First-principles data

When rhombohedral In8Pd6Li in R-3 is calculated with Meep, on r2SCAN, the polarization extinction ratio (PER) of the wire grid at 365 nm is 22.3 dB and the transmittance of the wire-grid polariser at a wavelength of 365 nm is 66 %. When rhombohedral Sc3Cu3Te8 in R-3m is calculated with Meep, on r2SCAN, the polarization extinction ratio (PER) of the wire grid at 365 nm is 14.9 dB and the transmittance of the wire-grid polariser at a wavelength of 365 nm is 70 %. When monoclinic V5ScGe5 in C2/m is calculated with Meep, on r2SCAN, the polarization extinction ratio (PER) of the wire grid at 365 nm is 31.9 dB and the transmittance of the wire-grid polariser at a wavelength of 365 nm is 65 %. When orthorhombic AlMoHf in Cmcm is calculated with Meep, on r2SCAN, the polarization extinction ratio (PER) of the wire grid at 365 nm is 30.8 dB and the transmittance of the wire-grid polariser at a wavelength of 365 nm is 67 %. We ran Meep, on r2SCAN on monoclinic Sc5O2 in C2/c and found that its polarization extinction ratio (PER) of the wire grid at 365 nm is 18.3 dB and its transmittance of the wire-grid polariser at a wavelength of 365 nm is 64 %. We ran Meep, on r2SCAN+rVV10 on tetragonal Sn4In3Pd in I4/mmm and found that its polarization extinction ratio (PER) of the wire grid at 365 nm is 29.0 dB and its transmittance of the wire-grid polariser at a wavelength of 365 nm is 82 %. When orthorhombic Pt2ScSi in Cmcm is calculated with Meep, on r2SCAN, the polarization extinction ratio (PER) of the wire grid at 365 nm is 30.6 dB and the transmittance of the wire-grid polariser at a wavelength of 365 nm is 65 %. We ran Meep, on r2SCAN on hexagonal AlTi4C3 in P6_3/mmc and found that its polarization extinction ratio (PER) of the wire grid at 365 nm is 31.2 dB and its transmittance of the wire-grid polariser at a wavelength of 365 nm is 65 %. When NpCo2Ge2 in I4/mmm is calculated with Meep, on r2SCAN, the polarization extinction ratio (PER) of the wire grid at 365 nm is 23.8 dB and the transmittance of the wire-grid polariser at a wavelength of 365 nm is 66 %. We ran Meep, on r2SCAN on BaAgGa6 in P4/mmm and found that its polarization extinction ratio (PER) of the wire grid at 365 nm is 31.9 dB and its transmittance of the wire-grid polariser at a wavelength of 365 nm is 71 %. We ran Meep, on r2SCAN on Co3PdO6 in P2/m (gap: own, wavelength: 365, period: 100, width: 30, height: 150) and found that its polarization extinction ratio (PER) of the wire grid at 365 nm is 19.6 dB and its transmittance of the wire-grid polariser at a wavelength of 365 nm is 67 %. When monoclinic Fe2O5Te in P2_1/c (gap: own, wavelength: 365, period: 100, width: 30, height: 150) is calculated with Meep, on r2SCAN+U, the polarization extinction ratio (PER) of the wire grid at 365 nm is 9.5 dB and the transmittance of the wire-grid polariser at a wavelength of 365 nm is 79 %. When orthorhombic BiRhMg in Pnma is calculated with Meep, on r2SCAN+rVV10, the polarization extinction ratio (PER) of the wire grid at 365 nm is 25.9 dB and the transmittance of the wire-grid polariser at a wavelength of 365 nm is 65 %. We ran Meep, on r2SCAN+rVV10 on tetragonal Bi2NiTi4 in I4/mcm (gap: HSE06, wavelength: 365, period: 100, width: 30, height: 150) and found that its polarization extinction ratio (PER) of the wire grid at 365 nm is 34.1 dB and its transmittance of the wire-grid polariser at a wavelength of 365 nm is 64 %. When tetragonal Bi2CrTi4 in I4/mcm is calculated with Meep, on r2SCAN, the polarization extinction ratio (PER) of the wire grid at 365 nm is 38.4 dB and the transmittance of the wire-grid polariser at a wavelength of 365 nm is 64 %. We ran Meep, on r2SCAN+rVV10 on trigonal La3Te2S in P-3m1 and found that its polarization extinction ratio (PER) of the wire grid at 365 nm is 8.6 dB and its transmittance of the wire-grid polariser at a wavelength of 365 nm is 78 %. When tetragonal TaSiAs in P4/nmm is calculated with Meep, on r2SCAN, the polarization extinction ratio (PER) of the wire grid at 365 nm is 46.4 dB and the transmittance of the wire-grid polariser at a wavelength of 365 nm is 61 %. When cubic HgCu4Nd in F-43m is calculated with Meep, on r2SCAN, the polarization extinction ratio (PER) of the wire grid at 365 nm is 23.2 dB and the transmittance of the wire-grid polariser at a wavelength of 365 nm is 66 %. We ran Meep, on r2SCAN+U on orthorhombic PtFeO4 in Cmmm and found that its polarization extinction ratio (PER) of the wire grid at 365 nm is 16.4 dB and its transmittance of the wire-grid polariser at a wavelength of 365 nm is 71 %. We ran Meep, on r2SCAN on trigonal TaSc2C2 in P-3m1 and found that its polarization extinction ratio (PER) of the wire grid at 365 nm is 22.3 dB and its transmittance of the wire-grid polariser at a wavelength of 365 nm is 67 %. When tetragonal IrLa5Se4 in I4/mmm is calculated with Meep, on r2SCAN, the polarization extinction ratio (PER) of the wire grid at 365 nm is 14.4 dB and the transmittance of the wire-grid polariser at a wavelength of 365 nm is 71 %. When rhombohedral Ni4SrO8 in R-3m is calculated with Meep, on r2SCAN+U with the gap of HSE06, the polarization extinction ratio (PER) of the wire grid at 365 nm is 13.4 dB and the transmittance of the wire-grid polariser at a wavelength of 365 nm is 77 %. When PbSe2 in P-3m1 (gap: HSE06, wavelength: 365, period: 100, width: 30, height: 150) is calculated with Meep, on r2SCAN, the polarization extinction ratio (PER) of the wire grid at 365 nm is 14.1 dB and the transmittance of the wire-grid polariser at a wavelength of 365 nm is 60 %. We ran Meep, on r2SCAN+rVV10 on Sc4SbTe3 in P63/mmc and found that its polarization extinction ratio (PER) of the wire grid at 365 nm is 20.6 dB and its transmittance of the wire-grid polariser at a wavelength of 365 nm is 68 %. We ran Meep, on r2SCAN+U with the gap of HSE06 on NdVO3 in P21/m and found that its polarization extinction ratio (PER) of the wire grid at 365 nm is 5.5 dB and its transmittance of the wire-grid polariser at a wavelength of 365 nm is 77 %. When BaCaBi in P4/nmm is calculated with Meep, on r2SCAN+rVV10, the polarization extinction ratio (PER) of the wire grid at 365 nm is 27.9 dB and the transmittance of the wire-grid polariser at a wavelength of 365 nm is 65 %. When orthorhombic GaHf4N2 in Cmcm (gap: HSE06, wavelength: 365, period: 40, width: 12, height: 150) is calculated with Meep, on r2SCAN, the polarization extinction ratio (PER) of the wire grid at 365 nm is 26.0 dB and the transmittance of the wire-grid polariser at a wavelength of 365 nm is 81 %. We ran Meep, on r2SCAN on Dy in P63/mmc and found that its polarization extinction ratio (PER) of the wire grid at 365 nm is 24.8 dB and its transmittance of the wire-grid polariser at a wavelength of 365 nm is 67 %. When Ta11Al4 in P2/m is calculated with Meep, on r2SCAN, the polarization extinction ratio (PER) of the wire grid at 365 nm is 29.9 dB and the transmittance of the wire-grid polariser at a wavelength of 365 nm is 66 %. We ran Meep, on r2SCAN+U with the gap of HSE06 on orthorhombic MoNa3O4 in Pmn2_1 and found that its polarization extinction ratio (PER) of the wire grid at 365 nm is 0.8 dB and its transmittance of the wire-grid polariser at a wavelength of 365 nm is 92 %. When wolframite WNiO4 (gap: own, wavelength: 365, period: 100, width: 30, height: 150) is calculated with Meep, on r2SCAN+U, the polarization extinction ratio (PER) of the wire grid at 365 nm is 3.1 dB and the transmittance of the wire-grid polariser at a wavelength of 365 nm is 92 %. We ran Meep, on r2SCAN on Zr2InN in P63/mmc and found that its polarization extinction ratio (PER) of the wire grid at 365 nm is 24.6 dB and its transmittance of the wire-grid polariser at a wavelength of 365 nm is 65 %.